First-principles data

DD-RSH-CAM predicts that interstitial Pd in Ge4SeS3 (space group P-1) (alloy with an ordered atomic arrangement) (remark: a lower state may be missing; less sure for a partly filled d or f shell; a charge may not be stable; this method missed its lab check) has a transition level above valence band (+2/+1) of 0.28 eV, a transition level below conduction band (+2/+1) of 1.30 eV, a transition level above valence band (+1/0) of 0.39 eV and a transition level below conduction band (+1/0) of 1.18 eV. HISS gives a complex of Hf on the In site and a Ga vacancy defect in InGaZnO4 (space group P2/m) (ordered-cation cell, In site, coordination number 6 (O), d_avg = 2.19 Å, M = 1 μB (q = +1), M = 2 μB (q = 0), metastable at q = +1) (remark: may be a broken-symmetry spin state; one charge is never the lowest (negative U); this method missed its lab check) a transition level above valence band (+1/0) of 0.92 eV and a transition level below conduction band (+1/0) of 3.12 eV. HSEsol predicts that a complex of Ag on the Zn site and a Zn vacancy defect in wurtzite ZnO (most stable geometry for each charge state) (remark: not checked against measurements) has a transition level above valence band (-1/-2) of 1.27 eV, a pressure coefficient of the transition level's height above the valence band (-1/-2) of 25 meV/GPa and a pressure coefficient of the transition level's depth below the conduction band (-1/-2) of -10 meV/GPa. HISS gives a complex of an Au substitutional and a Ga substitutional in c-Si (total magnetic moment 1 μB for q = +1 and 2 μB for q = 0) (remark: the spin is unsure; this method missed its lab check) a transition level above valence band (+1/0) of 0.24 eV and a transition level below conduction band (+1/0) of 1.18 eV. G0W0@r²SCAN + r²SCAN+rVV10 relaxation energies gives Pb on the Cd site in cubic CdTe (remark: spin-orbit coupling matters here, and is left out; a charge may not be stable; not converged with the cell's size; not checked against measurements) a transition level above valence band (+2/+1) of 0.10 eV. G0W0@r²SCAN + r²SCAN relaxation energies gives Cd on the Y site in rhombohedral YOF (space group R-3m) (remark: the carriers may be the host's own; a charge may not be stable; the host's gap may be too narrow; the carriers probably lie mostly on the host's atoms; not converged with the cell's size; not checked against measurements) a transition level above valence band (+1/0) of 1.88 eV. HSE06 gives interstitial Cu in bixbyite In2O3 (space group Ia-3) (remark: a lower state may be missing; less sure for a partly filled d or f shell; a charge may not be stable; the host's gap may be too narrow; this method missed its lab check) a transition level above valence band (+3/+2) of 0.05 eV. Experimentally, Ge (Fd-3m) has a defect level above the valence band of 0.34 eV (for Fe, double acceptor, first ionization). HSE06 predicts that Fe on Ge's site in diamond-cubic Ge (space group Fd-3m) (in its lowest form at each charge) (remark: the spin is unsure) has a transition level above valence band (-1/-2) of 0.48 eV, a pressure coefficient of the transition level's height above the valence band (-1/-2) of 17 meV/GPa and a pressure coefficient of the transition level's depth below the conduction band (-1/-2) of 34 meV/GPa. DD-r²SCAN gives a complex of Zr on the Hf site and interstitial Cu in monoclinic HfO2 (space group P2_1/c) (most stable geometry for each charge state) (remark: not checked against measurements) a transition level above valence band (+1/-1) of 5.32 eV, a pressure coefficient of the transition level's height above the valence band (+1/-1) of 23 meV/GPa and a pressure coefficient of the transition level's depth below the conduction band (+1/-1) of -15 meV/GPa. r²SCAN gives Co on the Mg site in MgO (space group Fm-3m) (net spin moment: 2 μB for charge +1, 3 μB for charge 0, metastable defect configuration for charge +1) (remark: a lower electronic state was found; this method missed its lab check) a transition level above valence band (+1/0) of 1.11 eV and a transition level below conduction band (+1/0) of 4.59 eV. r²SCAN predicts that interstitial Fe in amorphous Si3N4 (lowest-energy site per supercell, averaged over supercells) (remark: not checked against measurements; a learned potential made the glass; the guest binds to a flaw of the glass in some cells; charge or spin leaves the guest in some cells; inside a band) has a transition level above valence band (+3/+2) of -0.38 eV. DD-r²SCAN gives a complex of Si on the As site and a B vacancy defect in cubic BAs (most stable geometry for each charge state) (remark: not checked against measurements) a transition level above valence band (0/-1) of 0.64 eV, a pressure coefficient of the transition level's height above the valence band (0/-1) of -9 meV/GPa and a pressure coefficient of the transition level's depth below the conduction band (0/-1) of 3 meV/GPa.